Calculated properties

CaMoB3 (P21/m) | r²SCAN | unscreened Drude ħω_p: 3.18 eV | smallest principal Drude plasma energy ħω_p: 2.58 eV | lowest plasmon energy: 19.32 eV | solar absorptance αs (opaque): 47 % | luminous transmittance of a 10 nm thick film: 25 % | spectral width of the hyperbolic regime: 0.00 eV
LuPuO4 (P4/mmm) | r2SCAN+U | energy above the convex hull: 1 meV per atom | density ρ: 10.98 g cm⁻³
monoclinic Pt1 Sn3 Sr3 (C2/m, #12) | r²SCAN | average volume of strontium atoms by Bader partitioning: 21.2 Å³ | average volume of platinum atoms by Bader partitioning: 32.0 Å³ | average volume of tin atoms by Bader partitioning: 38.9 Å³
orthorhombic In1 Mg1 Sn1 Y1 (Pmmm, #47) | r²SCAN | Mg–In nearest-neighbor distance: 3.20 angstrom | Y–Sn nearest-neighbor distance: 3.20 angstrom
monoclinic Au2 Cu1 K1 S2 (C2/m, #12) | r2SCAN+rVV10 shifted to the HSE06 gap | refractive index (589 nm, 11° from c): 2.44 | refractive index at 589 nm in a direction 10° from the a axis: 2.90 | refractive index along the b axis at 589 nm: 2.99
CsMoF5 (C2/c) | r2SCAN+U | number of electrons in occupied 5p states per Cs atom: 6.0 | Cs 5p-band center vs. VBM (occupied states): -6.09 eV | number of electrons in occupied 4d states per Mo atom: 3.4 | Mo 4d-band center vs. VBM (occupied states): -3.58 eV | number of electrons in occupied 2p states per F atom: 5.6 | F 2p-band center vs. VBM (occupied states): -3.91 eV
KIn2CrCl6 (P21/c) | r2SCAN+U+rVV10 | abs(CQ) for In: 30.6 MHz | highest zero-field quadrupole resonance frequency of the In nuclei: 4.77 MHz | Cr-site Vzz: -0.93 ×10²¹ V/m² | electric field gradient asymmetry η at the chromium nucleus: 0.46 | abs(CQ) for Cr: 3.37 MHz | highest zero-field quadrupole resonance frequency of the Cr nuclei: 1.75 MHz
HfNi5P (P4/mmm) | r²SCAN | elastic stiffness C11: 274 GPa | elastic stiffness C12: 174 GPa | elastic stiffness C13: 151 GPa | elastic stiffness C33: 281 GPa | elastic stiffness C44: 64.4 GPa | elastic stiffness C66: 96.6 GPa